Simulation summary

Within GGA-PBE, the (10-10) surface of Mg2ZnO3 [P-3m1] (10.4 Å film) (remark: doubtful: the gap is so narrow that the bands may be crossed or inverted) is found to have a calculated direct gap E$_g$,dir of 0.068 eV.
monoclinic Pb$_3$Se$_2$Te (010) [No. 12] (20.2 Å film) was studied in PW91, where its calculated direct gap E$_g$,dir equals 0.453 eV.
Within HSE, the (001) surface of rock-salt GaN [Fm-3m] (8.5 Å film) is found to have a calculated direct gap E$_g$,dir of 2.740 eV. In experiments on bulk GaN (P63mc), the band gap is 3.44 eV (direct).
Within GGA-PBEsol, a (11-20)-oriented surface of Pb3SSeTe [P3m1] (6.5 Å slab) is found to have a calculated direct gap E$_g$,dir of 0.797 eV.
Within GGA-PBEsol, cubic zinc monoselenide (110) (6.0 Å film) is found to have a calculated direct gap E$_g$,dir of 1.962 eV. In experiments on bulk ZnSe (F-43m), the band gap is 2.6 eV (0 K).
A free-standing 2D crystal of 3R-tungsten(IV) sulfide (4 layers) was studied in optB88-vdW, where its calculated direct gap E$_g$,dir equals 1.699 eV. In the lab, bulk WS2 (3R, R3m) shows a smallest direct gap of 2.06 eV (77 K, A exciton transition energy, exciton binding not added).
trigonal Ge$_2$SbBiSe$_5$ [No. 156] was studied in GGA-PBEsol, where its calculated direct gap E$_g$,dir equals 0.149 eV.
Within HSE06@PBE, a free-standing 2D crystal of rhombohedral ordered In$_{0.5}$Ga$_{0.5}$Se$_{0.5}$Te$_{0.5}$ [No. 160] (3 layers) is found to have a calculated direct gap E$_g$,dir of 0.671 eV.